DFT results

Hf4SbAsP2 (P-6m2), (11-20) surface, 7.4 Å film
functional: rev-vdW-DF2
remark: doubtful: it includes the strain energy of another functional's geometry
γ_surf: 1.85 J m-2